Calculated properties

The reaction O-H* + Ti(OiPr)4 → O-Ti(OiPr)3* + iPrOH (first ligand exchange) on β-phase Ga₂O₃(010) surface after hydroxylation, with areal densities of 5.8 nm⁻² for terminal OH and 5.8 nm⁻² for bridging OH (1.37 nm² cell) was studied in RPBE//r2SCAN+rVV10 (remark: r2SCAN+rVV10 missed its lab check on barriers; crowded by its periodic images), where its activation barrier (from the adsorbed state) equals 0.06 eV, its transition-state energy (relative to the separated reactants) equals 1.49 eV and its reverse barrier (from the adsorbed products) equals 0.32 eV. An N atom (bonded to 3 C and Al) of intact adsorbed AlH3(NMe3) on adsorbate-free Ru (0001) facet (coverage 0.99 per nm²) was studied in r2SCAN+rVV10, where its bond length N-C equals 1.48 Å, its bond length N-Al equals 1.98 Å and its height above the adsorbate-free surface's top heavy atom equals 3.8 Å. Within a mean-field microkinetic model on r2SCAN+rVV10//rev-vdW-DF2 (worse than guessing on published processes), thermally activated ALD of Ir on the (111) face of iridium by dosing bis(ethene)(cyclopentadienyl)iridium and then NH₃ (doses: 10 Pa for 2 s then 100 Pa for 10 s, with 5 s purges) (remark: this model missed its lab check; the model has no sink for the precursor's carbon, so any that stays limits growth; self-limited growth) is found to have a net Ir growth per cycle (400 °C) of 1.9 atoms/nm². Within harmonic transition-state theory on optB88-vdW//rev-vdW-DF2, the reaction AlH3(N(CH3)3)* → AlH3* + N(CH3)3* on Al/Ir-terminated IrAl(110) precovered with 9.8 F per nm² (1.02 nm² cell) (remark: the same calculation in rev-vdW-DF2 missed its lab check on clean surfaces' barriers; the surface itself rearranges; a bond is so stretched that an adsorbate may be little more than its pieces; the layer rearranges into a lower form than its reference; it may split as it lands; the layer has a lower arrangement that the search missed; counts from the reactant's rearranged layer; the search may have missed a lower arrangement of the layer; may include a further rebuilding of the surface; no saddle was found on the path; may be too fast, as any rise to the separated fragments isn't counted) is found to have a log10 of the forward rate constant in s⁻¹ (200 °C) of 5.3, a log10 of the forward rate constant in s⁻¹ (300 °C) of 7.2 and a log10 of the forward rate constant in s⁻¹ (400 °C) of 8.5. Sc replacing Si at the C-core Frank partial of vacancy type in SiC [P6₃mc] (4H polytype, Burgers vector 1/4[0001], line along ⟨11-20⟩, fault plane (0001), lowest core structure found, one defect per 12.3 Å of line) was studied in dielectric-dependent r2SCAN hybrid on r2SCAN geometries (remark: the same calculation in r2SCAN missed its lab check in Si; the clean core has a lower form, which was corrected for), where its binding energy to the dislocation (positive if they attract, charge -1) equals 2.46 eV. Within harmonic transition-state theory on RPBE//rev-vdW-DF2, the reaction vtms* → Si(CH3)2(CHCH2)* + CH3* on Al/Cu-terminated η2-CuAl(001) (axes b < c < a) (vtms: vinyltrimethylsilane, SiC5H12) is found to have a log10 of the forward rate constant in s⁻¹ (200 °C) of -5.9, a log10 of the forward rate constant in s⁻¹ (300 °C) of -2.7, a log10 of the forward rate constant in s⁻¹ (400 °C) of -0.4, a log10 of the backward rate constant in s⁻¹ (300 °C, per site at unit coverages) of -3.1 and a log10 of the reaction probability per collision from the gas (300 °C) of -15.2. Within HSE06 on r2SCAN geometries, a Ga atom (bonded to 4 O; 3.34 Å from the defect) at interstitial H (charge -1; as a hydroxyl; nearest metals In at 2.6 Å, Ga at 2.6 Å, In at 2.7 Å, Ga at 2.8 Å and In at 2.8 Å) in amorphous indium gallium zinc oxide with an atomic ratio of In:Ga:Zn = 2:3:1 (remark: such values missed their lab check; a learned potential made the glass; metals trap two of the electrons, and in HSE06 such forms are almost never as stable as charge +1; includes a lasting rearrangement of the glass; the sign means little, as η is near 1) is found to have a quadrupole coupling C_Q of ⁷¹Ga of -12.2 MHz. Within r2SCAN meta-GGA, an O atom (bonded to 4 In; 3.37 Å from the defect) at an O vacancy (charge +2; the missing O was bonded to 2 In and 1 Ga; nearest metals Ga at 2.0 Å, In at 2.3 Å, In at 2.6 Å, Ga at 2.9 Å and Ga at 3.7 Å) in a-InGaO (In:Ga = 2:1) (remark: such values missed their lab check; a learned potential made the glass) is found to have a quadrupole coupling C_Q of ¹⁷O of -2.62 MHz and a field-gradient asymmetry η of 0.85. Within RPBE//r2SCAN+rVV10, the reaction Zr(acnac)2* + 2 F* → Zr vacancy + ZrF2(acnac)2(g) (acnac = 4-iminopent-2-en-2-olate) at a top Zr atom (originally bonded to 6 F) on β-ZrF4(100) (1.54 nm² cell) (remark: not checked against measurements; a state may be metastable; crowded by its periodic images) is found to have a desorption energy of the etch product of -0.63 eV. gaseous In(allyl)3 (name: tris(allyl)indium) was studied in binary-encounter-Bethe (BEB) theory on G0W0 levels//ωB97X-D3(BJ) (remark: not checked against measurements), where its total electron-impact ionization cross section at 50 eV equals 28.6 Å², its total electron-impact ionization cross section at 70 eV equals 29.9 Å², its total electron-impact ionization cross section at 100 eV equals 28.8 Å², its total electron-impact ionization cross section at 200 eV equals 22.7 Å², its total electron-impact ionization cross section at 500 eV equals 13.3 Å² and its total electron-impact ionization cross section at 1000 eV equals 8.10 Å². An O atom (bonded to 3 Ga; 3.79 Å from the defect) at interstitial H (charge -1; as H on metal; nearest metals Ga at 1.5 Å, Ga at 2.7 Å, Ga at 2.9 Å, In at 3.2 Å and Ga at 3.3 Å) in a-InGaO (In:Ga = 1:5) was studied in r2SCAN meta-GGA (remark: not checked against measurements; a learned potential made the glass; usually not the lowest form at this charge; includes a lasting rearrangement of the glass; without the cell's charged background, about 0.2 eV higher per unit of positive charge; with the core hole its sign may differ), where its initial-state O 1s binding-energy shift (relative to its element's mean in the defect-free film) equals 0.78 eV and its initial-state O 1s binding-energy shift (relative to the same atom without the defect) equals 0.07 eV. Within harmonic transition-state theory on optB88-vdW//rev-vdW-DF2, the surface reaction SiH₂I₂* → SiH₂I* + I* over ZrSi₂(021), Si-terminated, axes c < a < b (remark: the same calculation in rev-vdW-DF2 missed its lab check on barriers; a pose with a barely broken bond is lower) is found to have a log10 of the backward rate constant in s⁻¹ (300 °C, per site at unit coverages) of -2.8. Within detailed balance with unit sticking on r2SCAN+rVV10//rev-vdW-DF2, CH₃C(CH₂)NH₂ adsorbed on the Co/Si-terminated CoSi₂(110) surface (remark: the same calculation in rev-vdW-DF2 missed its lab check on binding energies) is found to have a log10 of the desorption rate constant in s⁻¹ (200 °C) of -0.6, a log10 of the desorption rate constant in s⁻¹ (300 °C) of 2.8 and a log10 of the desorption rate constant in s⁻¹ (400 °C) of 5.1. Within PBEsol on r2SCAN geometries, vacancy-mediated Pd diffusion in AlRh [Pm3̄m] (on Al's site, paired with a vacancy of Al) (remark: the same calculation in r2SCAN missed its lab check; may not be converged with the cell's size; an upper bound) is found to have an activation energy of diffusion at a fixed vacancy concentration of 3.15 eV. the reaction N2H4* → 2 NH2* on Rh(111) precovered with 11.9 F per nm² (1.01 nm² cell) was studied in RPBE//rev-vdW-DF2 (remark: not checked against measurements; the layer rearranges into a higher form than its reference, and a lower one may exist), where its reaction energy (each species adsorbed separately) equals 1.05 eV. Within r2SCAN meta-GGA, Ti in place of Hf in the a-HfO₂ stack between TiN(001) electrodes (8.7 Å from the electrode's outer plane at interface 2, in the amorphous HfO2, at a site bonded to 6 O, 8.6×10¹³ per cm²) (remark: one site in one model) is found to have a charge state at the electrode's Fermi level of -1 e, a number of Bader electrons that the electrode gains from the defect of -0.43, a Bader charge of the Ti atom of 2.05 e and a length of the Ti atom's shortest bond, to O of 1.940 Å. Ge–Si bond cleavage in GeH₃-SiH₃ (a cluster model of SiGe) by NH₂O⁻ in aqueous solution (3 further explicit waters, etchant at 1 mol/L, direct path with no adduct) was studied in PBE0-D3(BJ)/SMD//B3LYP-D4 (remark: this method missed its lab check; no saddle was found, so a constrained structure stands in for it), where its Gibbs energy of the first transition state relative to the separated reactants (Ge-O forms and Ge-Si breaks, 25 °C) equals 109.2 kJ/mol. Within PW6B95-D3(BJ)//ωB97X-D3(BJ), the abstraction reaction SiCl₄ + GeH₃ → SiCl₃ + GeH₃Cl in the gas phase (remark: the same calculation in ωB97M-V missed its lab check on activation energies) is found to have an activation enthalpy at 298 K (from separated reactants, doublet path) of 67.5 kJ/mol. Within HSE06 at r2SCAN's lattice, Al on Hf's site next to N on O's site in HfZrO4 [Pc] (polar orthorhombic phase, Hf and Zr in alternate (001) planes, charge +3, at a 3-fold site of O, C1 symmetry, local vibrational mode: the highest of 2) (remark: its lab check passed, but had no case like this) is found to have a harmonic wavenumber of 1247 cm-1. Within rev-vdW-DF2, adsorbed AlH on Al-terminated Ni₂Al₃(101̄1) (remark: this method missed its lab check) is found to have a formation energy (against Al(s) and H2(g)) of -0.29 eV. An O atom (bonded to 2 Ga and 1 Zn; 3.15 Å from the defect) at an O vacancy (charge 0; the missing O was bonded to 2 Ga and 1 Zn; nearest metals Ga at 1.5 Å, Ga at 1.7 Å, Zn at 2.5 Å, Ga at 3.5 Å and Ga at 3.8 Å) in a-GaZnO (Ga:Zn = 1:1) was studied in r2SCAN meta-GGA (remark: not checked against measurements; a learned potential made the glass; with the core hole its sign may differ), where its initial-state O 1s binding-energy shift (relative to its element's mean in the defect-free film) equals 0.64 eV and its initial-state O 1s binding-energy shift (relative to the same atom without the defect) equals 0.38 eV. Within r2SCAN meta-GGA, Cl on the Cu site at the metastable θ-CuAl₂(001) (Al-terminated)‖WC-type TaN(0001) (N-terminated) coincidence interface (substituting for Cu 2.5 Å from the interface plane, one solute atom per 1.08 nm², matched at 3:15 surface cells, rotated by 15°, TaN strained by 0.1% and -3.7%) (remark: not checked against measurements; an idealized interface, with no sites tried inside the TaN; the clean interface may be only metastable; a lower structure may exist) is found to have a segregation energy from its most stable form, off the lattice sites beside an empty Cu site, in bulk CuAl2 (negative if bound) of -1.47 eV. Within r2SCAN+rVV10, partially Cl-substituted Ge(100)-(2×1):H (one H per dimer atom, 1.6 H nm⁻² exchanged for Cl) (1.28 nm² cell) is found to have a mean Bader charge (added Cl bonded to 1 Ge) of -0.57 e and a mean Cl-Ge bond length (added Cl bonded to 1 Ge) of 2.189 Å. Within PBEsol ΔSCF on r2SCAN+rVV10 geometries, a C atom (in C3H9Si; bonded to 3 H and Si; one of 3 alike) of the adsorbed product of the step SiMe3(NHSiMe3) → SiMe3* + NHSiMe3* on clean TiN(100) surface (coverage 0.86 per nm²) (remark: not checked against measurements; the program warned about the relaxation's electronic state; the product may have lower forms; the hole is probably overscreened in this small cell) is found to have a core-level C 1s binding-energy shift (relative to C bonded to 3 H and Si in gaseous SiMe3(NHSiMe3), after adding the adsorbate-free surface's work function) of -1.50 eV.